First-principles data

Calculations on O<sub>10</sub>Sr<sub>4</sub>Zr<sub>3</sub> (No. 139) (-1% [110] uniaxial strain) with r2SCAN yield an elastic strain energy of 0.993 meV atom⁻¹ and a stress along the uniaxial loading direction (positive for tension) of -1.995 GPa.
Calculations on GeIrPtSi (No. 6) with SCAN yield a calculated band gap of 0.00 eV.
With r2SCAN, we obtain for NiO<sub>3</sub>Zr (No. 148) (remark: doubtful) a hole effective mass (harmonic mean over directions) of 3.893 m_e.
Calculations on Fr2AsOF5 (I4mm) (-2.4% uniaxial strain along [110]) with r2SCAN+D4 yield a calculated band gap of 4.00 eV.
With r2SCAN+D3(BJ), we obtain for krypton (No. 225) (external pressure of 3 GPa) a mean atomic volume of 33.8 Å³/atom.
With PBEsol, we obtain for Zr6FeGaSn (P-6) (-1% biaxial strain in the (0001) plane) an electronic density of states near the Fermi level (within about 0.2 eV) of 1.139 states/eV per atom, an elastic strain energy of 2.135 meV atom⁻¹ and a ⟨σ<sub>∥</sub>⟩ (tension positive) of -1.511 GPa.
With WC, we obtain for Ag<sub>2</sub>BaMnS<sub>4</sub> (No. 23) an electronic density of states near the Fermi level (within about 0.2 eV) of 0.365 states/eV per atom, a near-E<sub>F</sub> spin polarization of 86.95 % and a largest local spin magnetic moment μ<sub>spin</sub> of 2.778 Bohr magnetons.
With SCAN, we obtain for CsCl-type AgCd an electronic density of states near the Fermi level (within about 0.2 eV) of 0.246 states/eV per atom and a Fermi-surface average of v<sub>F</sub> of 15.70 10⁵ m/s.
With GLLB-SC, we obtain for Al<sub>2</sub>RuTi (No. 216) (+1.5% (111) biaxial strain) an electron band mass of 0.45 m_e.
With HSE06, we obtain for Co<sub>4</sub>Rh<sub>4</sub>W (No. 8) (+2% (100) biaxial strain) (remark: doubtful: the run may have ended in a false, metastable or unconverged electronic or spin state) an electronic density of states near the Fermi level (within about 0.2 eV) of 0.462 states/eV per atom, a near-E<sub>F</sub> spin polarization of -37.29 % and a largest local spin magnetic moment μ<sub>spin</sub> of 2.252 Bohr magnetons.
With r2SCAN, we obtain for A15 SnTa<sub>3</sub> a bulk elastic modulus of 190 GPa.
Calculations on CrGa<sub>2</sub>O<sub>8</sub>Te (No. 65) (+2.4% (001) biaxial strain) with LDA (VWN) yield a calculated band gap of 0.00 eV.
With optB88-vdW, we obtain for Al<sub>5</sub>Co<sub>2</sub>Ir<sub>2</sub>Rh (No. 123) a mean atomic volume of 12.9 Å³/atom.
With PBEsol, we obtain for Mo<sub>3</sub>Ni<sub>2</sub>O<sub>8</sub> (No. 186) (+2% [0001] uniaxial strain) (remark: doubtful: a label or description may not fit the structure that was computed) a mean atomic volume of 11.1 Å³/atom.
With r2SCAN+D4, we obtain for C<sub>2</sub>HCl<sub>5</sub> (No. 62) (external pressure of 2 GPa) a mean atomic volume of 18.7 Å³/atom.
With PBEsol, we obtain for Al<sub>6</sub>Co<sub>3</sub>Ni<sub>2</sub>Rh (No. 139) a calculated band gap of 0.00 eV.
Calculations on N<sub>4</sub>YZr<sub>3</sub> (No. 194) with r2SCAN yield a D<sub>calc</sub> of 6.902 g/cm³, a ⟨d<sub>NN</sub>⟩ of 2.301 Å, a lattice constant a of 3.277 Å, a lattice constant c of 21.65 Å and a mean Zr-site bond distance (CN = 6) of 2.293 Å.
With HSE06+D3, we obtain for CSe2 (P42/mnm) (at 2 GPa) a volume change of -25.93 %.
With PBEsol, we obtain for BaO<sub>6</sub>Sc<sub>2</sub>Sr<sub>2</sub> (No. 139) a calculated band gap of 2.03 eV.
With v2-sregTM, we obtain for WCo7 (Fm-3m) (+2% biaxial strain in the (001) plane, other dimensions held) a net spin moment of 1.05 μB per atom.
Calculations on NbSe<sub>8</sub>W<sub>3</sub> (No. 44) with WC (remark: doubtful: it includes the strain energy of another functional's geometry) yield a formation energy per atom of -0.61 eV atom⁻¹.
With PBEsol, we obtain for Sr2Cu3O5 (Immm) (-0.75% biaxial strain in the (001) plane) a calculated band gap of 0.00 eV.
With PBEsol, we obtain for RuCoSi (P4/nmm) (-1.5% biaxial strain in the (001) plane) a lattice constant a of 3.456 Å, a lattice constant c of 5.880 Å, a D<sub>calc</sub> of 8.895 g/cm³, a ⟨d<sub>NN</sub>⟩ of 2.314 Å, a minimum first-shell distance around Co of 2.293 Å and a first-shell Co bond distance (max.) of 2.655 Å.
Calculations on Mo<sub>3</sub>Rh (No. 223) ((110)-plane biaxial strain: +1.5%, cell clamped out of plane) with BEEF-vdW yield an electronic density of states near the Fermi level (within about 0.2 eV) of 1.416 states/eV per atom, an elastic strain energy of 11.12 meV atom⁻¹ and a ⟨σ<sub>∥</sub>⟩ (tension positive) of 7.804 GPa.
With LDA, we obtain for AlAsMgSe (No. 160) a calculated band gap of 1.66 eV.
With r2SCAN, we obtain for AgNiY (No. 51) a mean atomic volume of 19.9 Å³/atom.
With HISS, we obtain for C<sub>4</sub>H<sub>8</sub>N<sub>2</sub>S<sub>2</sub> (No. 15) (external pressure of 6 GPa) a calculated lowest direct bandgap of 5.572 eV and a hole effective mass (harmonic mean over directions) of 2.143 m_e.
Calculations on GaAl2As3 (P3m1) (+1.2% biaxial strain in the (0001) plane) with PBEsol yield a mean atomic volume of 23.4 Å³/atom.
With HSE06+BSE, we obtain for magnesium gallate (No. 62) a real part of the complex refractive index at 589 nm with excitonic effects of 2.020. Measurements on MgGa2O4 (spinel, Fd-3m) find a refractive index of 1.869 (single crystal, at 800 nm, ellipsometry).
Calculations on CaGe<sub>2</sub>O<sub>5</sub> (No. 2) with MS0 yield a calculated lowest direct bandgap of 3.296 eV.
Calculations on Sb<sub>4</sub>Ta<sub>3</sub> (No. 139) with PET-OMAD-S (machine-learned potential) yield a lowest q = 0 optical phonon frequency ν<sub>opt</sub> (minus sign if imaginary) of 52.81 cm^-1.
Calculations on Pt<sub>2</sub>S<sub>8</sub>VZr (No. 156) (external pressure of 1.5 GPa) with HSE06+D3(BJ) yield a net spin moment of 0.09 μB per atom.